Calculated properties

r²SCAN+D3(BJ)-ATM run on W₂Mo₃S₉Se, 2D form (remark: doubtful) finished: conduction band minimum below the vacuum level = 4.15 eV
r²SCAN+D3(BJ)-ATM run on SrGaAlSe₄ (space group P4/nbm) finished: electron effective mass m* = 0.33 m_e
SCAN+rVV10 run on CsRb₂Ag₃BiSb (space group R3m) finished: volume per atom = 34.2 Å^3/atom
HSE06 run on In₆SnP₄As₂Sb (space group C2), near configuration finished: calculated largest gap near EF = 0.219 eV, calculated energy of the lowest unoccupied state relative to the highest occupied state = 0.000 eV
LDA run on In₃N₂P (space group P1), Si_N defect (site 2 of 4), 1/16 substitution (remark: doubtful: it includes the strain energy of another functional's geometry) finished: substitutional energy = 1.95 eV
LDA run on Y₂ZrIr₃ (space group P6₃/mmc), (10-10)-oriented surface, slab thickness = 14.6 Å (remark: doubtful: it includes the strain energy of another functional's geometry) finished: γ_surf = 2.29 J m⁻²
HSE06 run on Co₃Si (space group Cmcm), (001)-oriented surface, slab thickness = 5.5 Å finished: calculated electronic band gap = 0.00 eV; vs measured: bulk Co3Si (phase not stated): band gap = 0 eV (metallic, no gap)
HSE03 run on Ni₂AuCu₈, film with its surfaces parallel to the (001) planes, about 11 Å thick, orientation given in the ordered crystal's axes, with silver in place of the outermost copper finished: D(E) averaged from about 0.2 eV below to about 0.2 eV above EF = 0.294 states/eV per atom